First-principles data

Q: What does DFT (r2SCAN) give for MnAgZn (P4/nmm)?
A: The electric field gradient (EFG) V_zz at zinc nuclei is -0.24 ×10²¹ V/m², the EFG asymmetry (Zn) is 0.00, the Zn quadrupolar coupling magnitude is 0.722 MHz and the highest zero-field quadrupole resonance frequency of the Zn nuclei is 0.217 MHz.

Q: What does r2SCAN+rVV10 give for Rb6OSI2 (Fm-3m)?
A: The electric field gradient (EFG) V_zz at rubidium nuclei is -18.1 ×10²¹ V/m², the EFG asymmetry (Rb) is 0.00, the Rb quadrupolar coupling magnitude is 58.5 MHz, the highest zero-field quadrupole resonance frequency of the Rb nuclei is 29.2 MHz, the electric field gradient (EFG) V_zz at oxygen nuclei is 0.00 ×10²¹ V/m² and the electric field gradient (EFG) V_zz at sulfur nuclei is 0.00 ×10²¹ V/m².